When the first intermediate in the aqueous cleavage of the Hf-O bond of Hf(OH)3-OZr(OH)3 (a cluster model of doped or mixed HfO2) by HF2⁻ (3 further explicit waters, etchant at 1 mol/L, a path on which the metal first binds the new group; at this point: with the bond whole and a new group other than water on the metal) is calculated with B3LYP-D4/C-PCM, the bond angle between the newly attached and departing groups is 85 degrees.